First-principles data

Crystal; Space group; System; Theory; Remark; Arrhenius activation energy at 300 °C of the net-transport (not tracer) diffusivity of Al (along b) [eV]; Log10 of the net-transport (not tracer) diffusivity of Al in cm²/s at 100 °C (along b); Log10 of the net-transport (not tracer) diffusivity of Al in cm²/s at 300 °C (along b); Log10 of the net-transport (not tracer) diffusivity of Al in cm²/s at 400 °C (along b)
Al6Re; Cmcm, no. 63; Al-rich by 0.2 at.%; RPBE + transition-state theory with r2SCAN vibrations; "the same calculation in r2SCAN missed its lab check on diffusion in compounds; a lower path may exist"; 1.78; -25.7; -17.3; -15.0